{"formula": "Cs2InCrCl6", "sg": "Fm-3m", "xc": "TPSS", "remark": "not the ground state", "total magnetic moment per atom [Bohr magnetons per atom]": 0.30}
{"formula": "Co2La (11-20)", "sg": "P6/mmm", "case": "d_slab = 5.8 Å", "xc": "r2SCAN meta-GGA", "total magnetic moment per atom [Bohr magnetons per atom]": 0.93}
{"formula": "Ge3O8V", "sg": "Immm", "xc": "r2SCAN meta-GGA", "total magnetic moment per atom [Bohr magnetons per atom]": 0.08}
{"formula": "CoIr2Ru", "case": "thin film exposing the (100) face, ~8 Å slab cut parallel to the {110} planes of the tetragonal parent structure", "xc": "r2SCAN meta-GGA", "total magnetic moment per atom [Bohr magnetons per atom]": 0.88}
{"formula": "DyAgAu4", "sg": "I-4m2", "xc": "GGA-PBEsol", "total magnetic moment per atom [Bohr magnetons per atom]": 0.78}
{"formula": "L21 Co2GaNb", "xc": "WC", "total magnetic moment per atom [Bohr magnetons per atom]": 0.50, "experiment": "saturation moment per atom 0.347 μB (at 4.2 or 5 K)"}
{"formula": "Mo2Nb2Zr", "case": "thin film exposing the (001) face, ≈9-Å-thick layer with the outermost Mo substituted by Cr, indices in the ordered crystal's lattice basis", "xc": "GGA-PBEsol", "total magnetic moment per atom [Bohr magnetons per atom]": 0.33}
{"formula": "SnTiZr", "sg": "I4/mmm", "xc": "GGA-PBEsol", "remark": "doubtful", "total magnetic moment per atom [Bohr magnetons per atom]": 0.09}
{"formula": "Fe2Ni2PdPt (1 1 0)", "sg": "P4/mmm", "case": "d_slab = 11.1 Å", "xc": "HSE06 hybrid DFT", "remark": "doubtful: the cells may be in different spin or electronic states, so their differences needn't come from the stated change", "total magnetic moment per atom [Bohr magnetons per atom]": 1.46}
{"formula": "CuNiO2", "sg": "C2/m", "xc": "GGA-PBEsol", "total magnetic moment per atom [Bohr magnetons per atom]": 0.25}
{"formula": "K2IrO4", "sg": "C2/m", "case": "(001) surface, 17.4 Å film", "xc": "DFT-LDA", "remark": "doubtful: the smearing may have much effect on the result", "total magnetic moment per atom [Bohr magnetons per atom]": 0.12}
{"formula": "Co2PtNi", "sg": "I4/mmm", "case": "(100) surface, 5.4 Å film", "xc": "r2SCAN+rVV10", "total magnetic moment per atom [Bohr magnetons per atom]": 1.35}